Calculated properties

CHGNet 0.3.0 (machine-learned potential) predicts that tetragonal Fe5Co2MnNi2 (P4/mmm) (uniaxial strain ∥ [100]: -1%) has a strain energy per atom of -0.220 meV atom⁻¹ and a longitudinal stress in uniaxial tension (+) or compression (−) of 0.560 GPa. PBE gives orthorhombic Ge2SiC (Pmm2) (uniaxial strain ∥ [010]: -1%) a lowest zone-center optical phonon frequency (negative if imaginary) of 129.4 cm^-1.